DFT results

Q: What does r2SCAN give for Nb6Mn5Ru in Immm?
A: The plasma energy ħω_p is 4.70 eV, the rms electron group velocity at E_F is 6.03 ×10⁵ m/s, the resistivity–mean free path product (ρλ) is 13.9 ×10⁻¹⁶ Ω m², the minimum plasma frequency is 4.58 eV, the largest principal plasma frequency is 4.86 eV and the ρλ product along the best axis is 12.9 ×10⁻¹⁶ Ω m².

Task: estimate the r2SCAN result for cubic V6FeSn in Pm-3.
Answer: plasma energy ħω_p 2.17 eV, rms electron group velocity at E_F 1.64 ×10⁵ m/s and resistivity–mean free path product (ρλ) 19.3 ×10⁻¹⁶ Ω m²

Task: estimate the r2SCAN result for tetragonal MgAg5Sb in P4/mmm.
Answer: plasma energy ħω_p 6.82 eV, rms electron group velocity at E_F 9.81 ×10⁵ m/s, resistivity–mean free path product (ρλ) 11.0 ×10⁻¹⁶ Ω m², minimum plasma frequency 6.51 eV, largest principal plasma frequency 7.39 eV and ρλ product along the best axis 9.90 ×10⁻¹⁶ Ω m²

Q: What does r2SCAN give for hexagonal ZrPt3Al2 in P63/mmc?
A: The plasma energy ħω_p is 4.12 eV, the rms electron group velocity at E_F is 5.56 ×10⁵ m/s, the resistivity–mean free path product (ρλ) is 17.1 ×10⁻¹⁶ Ω m², the minimum plasma frequency is 3.41 eV, the largest principal plasma frequency is 4.43 eV and the ρλ product along the best axis is 15.5 ×10⁻¹⁶ Ω m².

Task: estimate the r2SCAN+rVV10 result for monoclinic Ba6AsS2I3 in C2/m.
Answer: plasma energy ħω_p 2.86 eV, rms electron group velocity at E_F 5.49 ×10⁵ m/s, resistivity–mean free path product (ρλ) 34.2 ×10⁻¹⁶ Ω m², minimum plasma frequency 2.54 eV, largest principal plasma frequency 3.05 eV and ρλ product along the best axis 31.3 ×10⁻¹⁶ Ω m²

Q: What does r2SCAN give for Li8Hg3 in R-3m?
A: The plasma energy ħω_p is 5.66 eV, the rms electron group velocity at E_F is 7.70 ×10⁵ m/s, the resistivity–mean free path product (ρλ) is 12.7 ×10⁻¹⁶ Ω m², the minimum plasma frequency is 5.17 eV, the largest principal plasma frequency is 5.89 eV and the ρλ product along the best axis is 11.5 ×10⁻¹⁶ Ω m².

Q: What does r2SCAN give for orthorhombic CaAuZn3 in Cmcm?
A: The plasma energy ħω_p is 5.94 eV, the rms electron group velocity at E_F is 7.73 ×10⁵ m/s, the resistivity–mean free path product (ρλ) is 11.4 ×10⁻¹⁶ Ω m², the minimum plasma frequency is 5.56 eV, the largest principal plasma frequency is 6.16 eV and the ρλ product along the best axis is 10.6 ×10⁻¹⁶ Ω m².

Q: What does r2SCAN give for hexagonal MgHf2Zr6 in P-6m2?
A: The plasma energy ħω_p is 3.21 eV, the rms electron group velocity at E_F is 3.07 ×10⁵ m/s, the resistivity–mean free path product (ρλ) is 16.6 ×10⁻¹⁶ Ω m², the minimum plasma frequency is 1.78 eV, the largest principal plasma frequency is 3.73 eV and the ρλ product along the best axis is 12.8 ×10⁻¹⁶ Ω m².

Q: What does r2SCAN give for hexagonal Ta6FeAs2 in P-62m?
A: The plasma energy ħω_p is 3.14 eV, the rms electron group velocity at E_F is 3.16 ×10⁵ m/s, the resistivity–mean free path product (ρλ) is 16.7 ×10⁻¹⁶ Ω m², the minimum plasma frequency is 2.93 eV, the largest principal plasma frequency is 3.51 eV and the ρλ product along the best axis is 14.0 ×10⁻¹⁶ Ω m².

Task: estimate the r2SCAN result for tetragonal Nb4CoP in P4/mcc.
Answer: plasma energy ħω_p 2.39 eV, rms electron group velocity at E_F 2.12 ×10⁵ m/s, resistivity–mean free path product (ρλ) 20.4 ×10⁻¹⁶ Ω m², minimum plasma frequency 2.27 eV, largest principal plasma frequency 2.60 eV and ρλ product along the best axis 17.9 ×10⁻¹⁶ Ω m²

Task: estimate the r2SCAN+rVV10 result for triclinic Y6BeBr10 in P-1.
Answer: plasma energy ħω_p 1.57 eV, rms electron group velocity at E_F 2.53 ×10⁵ m/s, resistivity–mean free path product (ρλ) 54.5 ×10⁻¹⁶ Ω m², minimum plasma frequency 1.11 eV, largest principal plasma frequency 1.94 eV and ρλ product along the best axis 36.8 ×10⁻¹⁶ Ω m²

Task: estimate the r2SCAN+rVV10 result for rhombohedral Ba8Ag3Au in R-3m.
Answer: plasma energy ħω_p 1.90 eV, rms electron group velocity at E_F 3.13 ×10⁵ m/s, resistivity–mean free path product (ρλ) 44.8 ×10⁻¹⁶ Ω m², minimum plasma frequency 1.71 eV, largest principal plasma frequency 1.99 eV and ρλ product along the best axis 40.8 ×10⁻¹⁶ Ω m²

Task: estimate the r2SCAN result for tetragonal In7Bi in I4/mmm.
Answer: plasma energy ħω_p 7.70 eV, rms electron group velocity at E_F 11.9 ×10⁵ m/s, resistivity–mean free path product (ρλ) 10.5 ×10⁻¹⁶ Ω m², minimum plasma frequency 6.93 eV, largest principal plasma frequency 8.06 eV and ρλ product along the best axis 9.71 ×10⁻¹⁶ Ω m²

Q: What does r2SCAN give for orthorhombic Sc6Ru5 in Immm?
A: The plasma energy ħω_p is 4.14 eV, the rms electron group velocity at E_F is 4.39 ×10⁵ m/s, the resistivity–mean free path product (ρλ) is 14.1 ×10⁻¹⁶ Ω m², the minimum plasma frequency is 3.59 eV, the largest principal plasma frequency is 4.95 eV and the ρλ product along the best axis is 11.7 ×10⁻¹⁶ Ω m².

Q: What does r2SCAN give for Ba2CuAu2 in C2/m?
A: The plasma energy ħω_p is 2.83 eV, the rms electron group velocity at E_F is 4.00 ×10⁵ m/s, the resistivity–mean free path product (ρλ) is 27.6 ×10⁻¹⁶ Ω m², the minimum plasma frequency is 2.49 eV, the largest principal plasma frequency is 3.23 eV and the ρλ product along the best axis is 23.2 ×10⁻¹⁶ Ω m².

Q: What does r2SCAN+rVV10 give for monoclinic Sc5PTe5 in C2/m?
A: The plasma energy ħω_p is 2.87 eV, the rms electron group velocity at E_F is 4.27 ×10⁵ m/s, the resistivity–mean free path product (ρλ) is 26.7 ×10⁻¹⁶ Ω m², the minimum plasma frequency is 2.42 eV, the largest principal plasma frequency is 3.27 eV and the ρλ product along the best axis is 23.1 ×10⁻¹⁶ Ω m².